compound, symmetry, case, method, remark, ω_max(Γ) [cm-1], expt.
F2OTe, "Pca21, no. 29", -, r2SCAN+D3(BJ), without LO-TO splitting, 757, -
NbCr2C2N, Amm2, on the lattice of NbW2C2N, PET-OMat-S (machine-learned potential), without LO-TO splitting, 531, -
MoO3-II, P21/m, +1.5% biaxial strain in the (001) plane, rVV10, without LO-TO splitting, 990, "unstrained MoO3 (Pnma): highest zone-centre phonon 996 cm⁻¹ (298 K, b_u Mo-O1 stretch, infrared spectroscopy)"
AuNi2Zn, "I-4m2, no. 119", -, DFT (PBEsol), without LO-TO splitting, 235, -
AcCuO6Te, "P312, no. 149", +2.4% shear strain between [11-20] and [0001], HSE06 hybrid DFT, without LO-TO splitting, 733, -
Au2GaLuS4, "I-4, no. 82", -, r2SCAN+D4, without LO-TO splitting, 352, -
AlNi6Zr, "P4/mmm, no. 123", at 8 GPa, r2SCAN meta-GGA, without LO-TO splitting, 363, -
Cu3C, P6322, -, SG4, without LO-TO splitting, 640, -
Al2BaSiSn, "P3m1, no. 156", -, DFT (PBEsol), without LO-TO splitting, 314, -
FeGa2Te4, "P-42m, no. 111", -1.2% uniaxial strain along [001], DFT (PBEsol), not the ground state; without LO-TO splitting, 231, -
LiAgP2, C2/m, -, DFT (PBEsol), without LO-TO splitting, 480, -
mercuric hexafluorosilicate (HgSiF6), "R-3, no. 148", on the lattice of HgGeF6, PET-MAD-S 1.6 (machine-learned potential), without LO-TO splitting, 674, -
Mg2Y, "P6/mmm, no. 191", -, HSE06 hybrid DFT, without LO-TO splitting, 252, -
IrNbPb, "F-43m, no. 216", -, PBE0+SOC, without LO-TO splitting, 186, -
AlBGa2Sb4, "P3m1, no. 156", -, DFT (PBEsol), without LO-TO splitting, 517, -
BiCo4Ga2Nb4Sb, "I-4, no. 82", -, MACE-MPA-0 (machine-learned potential), without LO-TO splitting, 253, -